HSE12s gives a hexagonal Hf3In3Ti2(10-10) slab [#193] (d_slab = 14.2 Å) (remark: doubtful: it includes the strain energy of another functional's geometry) a surface energy of 1.73 J/m².

PBEsol gives a rhombohedral N2ScZr(10-10) slab [#166] (d_slab = 9.2 Å) a surface energy of 3.19 J/m².

PET-OMAD-S (machine-learned potential) gives a tetragonal AgAuHfZr(110) slab [#99] (d_slab = 7.3 Å) a surface energy of 1.61 J/m².

PBEsol predicts that a monoclinic Bi3GaO6(001) slab [#14] (d_slab = 4.1 Å) (remark: doubtful: the cell's symmetry or starting geometry may have kept it from a lower structure) has a surface energy of 0.87 J/m².

HISS predicts that an orthorhombic ordered Ga0.5Al0.5As0.5Sb0.5(100) slab [#25] (d_slab = 10.5 Å) (remark: doubtful: it includes the strain energy of another functional's geometry) has a surface energy of 0.70 J/m².

r2SCAN gives a half-Heusler NiSbSc(110) slab (d_slab = 10.7 Å) a surface energy of 1.51 J/m².

HSEsol predicts that a monoclinic Au3Sn4(100) slab [#12] (d_slab = 7.5 Å) (remark: doubtful: it includes the strain energy of another functional's geometry) has a surface energy of 0.88 J/m².

HSE06 gives an orthorhombic Ge2HfO8Sn(100) slab [#44] (d_slab = 9.8 Å) a surface energy of 0.99 J/m².